crystal; case; functional; remark; hafnium 4f7/2 core-electron binding energy shift (ΔCEBE) from the same level in the substrate [eV]; initial-state Hf 4f7/2 chemical shift referenced to the substrate signal [eV]; Hf 4f7/2 final-state shift vs. the substrate line [eV]
bare monoclinic-phase HfO2 (001) substrate; "surface Hf atom (bonded to 6 O; 0.9 Å below the adsorbate-free surface's top heavy atom) beside intact adsorbed trisilylamine, surface coverage 0.95 nm⁻²"; r²SCAN ΔSCF on r²SCAN+rVV10 geometries; "its lab check passed, but had no case like this; the surface is metastable, as it has a lower form; at best metastable, as a reacted form is lower; a bond of the surface opens; less sure for a transition metal in a compound"; 0.10; -0.04; 0.14